## Pb3ZnS2Se2 (space group R3m, no. 160)
PET-MAD-S 1.6 (machine-learned potential) results
lowest q = 0 optical phonon frequency ν_opt (minus sign if imaginary): -37.02 cm⁻¹

## B4P3As (space group Amm2)
GFN1-xTB (tight binding) results
lowest q = 0 optical phonon frequency ν_opt (minus sign if imaginary): 157.4 cm⁻¹

## CsLaIn2Cl6 (space group R3, no. 146)
DFT (PBEsol) results
lowest q = 0 optical phonon frequency ν_opt (minus sign if imaginary): 37.40 cm⁻¹

## FePt3Ni4 (space group Immm, no. 71)
PET-OMat-S (machine-learned potential) results
lowest q = 0 optical phonon frequency ν_opt (minus sign if imaginary): 96.49 cm⁻¹

## SnGe4Si7 (space group P3m1, no. 156)
GFN1-xTB (tight binding) results
lowest q = 0 optical phonon frequency ν_opt (minus sign if imaginary): 31.09 cm⁻¹

## Ag2PdF3Br (space group Amm2, no. 38)
DFT (PBEsol) results
lowest q = 0 optical phonon frequency ν_opt (minus sign if imaginary): -30.29 cm⁻¹

## La4PS7 (space group P-4m2, no. 115)
SevenNet-0 (machine-learned potential) results
lowest q = 0 optical phonon frequency ν_opt (minus sign if imaginary): -216.3 cm⁻¹

## Li3SbO4 (space group C2/m, no. 12)
DFT (PBEsol) results
lowest q = 0 optical phonon frequency ν_opt (minus sign if imaginary): 203.8 cm⁻¹
mean high-frequency relative permittivity: 3.589
polarization-averaged long-wavelength refractive index: 1.894

## Ga2CS (space group P-4m2, no. 115)
DFT (PBEsol) results
lowest q = 0 optical phonon frequency ν_opt (minus sign if imaginary): 146.4 cm⁻¹

## Sc2CoAl (space group P4/mmm, no. 123)
r2SCAN meta-GGA results
lowest q = 0 optical phonon frequency ν_opt (minus sign if imaginary): 154.6 cm⁻¹

## CdZn7S6Se2 (space group P3m1, no. 156)
Stillinger-Weber (force field) results
lowest q = 0 optical phonon frequency ν_opt (minus sign if imaginary): 31.39 cm⁻¹

## Ir2Te (space group P6_3/mmc, no. 194)
SevenNet-l3i5 (machine-learned potential) results
lowest q = 0 optical phonon frequency ν_opt (minus sign if imaginary): 57.52 cm⁻¹

## K5PdAgO2 (space group P4/mmm, no. 123)
GAM results
lowest q = 0 optical phonon frequency ν_opt (minus sign if imaginary): 45.05 cm⁻¹

## Y3Pt2AuIn3 (space group P-62m, no. 189)
SevenNet-l3i5 (machine-learned potential) results
lowest q = 0 optical phonon frequency ν_opt (minus sign if imaginary): 55.97 cm⁻¹

## C7H9N (space group C2/c, no. 15)
PET-MAD-S 1.6+D3(BJ) (machine-learned potential) results
lowest q = 0 optical phonon frequency ν_opt (minus sign if imaginary): 31.58 cm⁻¹

## HfInSe2 (space group R-3m, no. 166)
PET-OMat-S (machine-learned potential) results
lowest q = 0 optical phonon frequency ν_opt (minus sign if imaginary): 19.64 cm⁻¹

## TiCu6Al6 (space group Immm)
PET-OMat-S (machine-learned potential) results
lowest q = 0 optical phonon frequency ν_opt (minus sign if imaginary): 90.80 cm⁻¹

## Tl4F3Br (space group Pmmm, no. 47)
SevenNet-l3i5 (machine-learned potential) results
lowest q = 0 optical phonon frequency ν_opt (minus sign if imaginary): -111.6 cm⁻¹

## TiC (space group Cmmm, no. 65)
DFT (PBEsol) results
lowest q = 0 optical phonon frequency ν_opt (minus sign if imaginary): 156.5 cm⁻¹

## ScLiO2 (space group P6_3/mmc, no. 194)
DFT-LDA results
lowest q = 0 optical phonon frequency ν_opt (minus sign if imaginary): -150.0 cm⁻¹

## MoSn2 (space group Fddd, no. 70)
SevenNet-0 (machine-learned potential) results
lowest q = 0 optical phonon frequency ν_opt (minus sign if imaginary): 26.71 cm⁻¹

## TiNi6Ge (space group P4/mmm)
DFT (PBEsol) results
lowest q = 0 optical phonon frequency ν_opt (minus sign if imaginary): 149.0 cm⁻¹

## CBrAs (space group R3m, no. 160)
DFT-LDA results
lowest q = 0 optical phonon frequency ν_opt (minus sign if imaginary): 58.79 cm⁻¹

## MgSc3C (space group Cmmm, no. 65)
MACE-MPA-0 (machine-learned potential) results
lowest q = 0 optical phonon frequency ν_opt (minus sign if imaginary): 104.0 cm⁻¹